Computed values

## Sn4TeS3 in Pm-3m
LDA (VWN) results
remark: doubtful: it includes the strain energy of another functional's geometry
energy relative to the composition-weighted average of SnTe and SnS in their Fm-3m forms: 74.51 meV atom⁻¹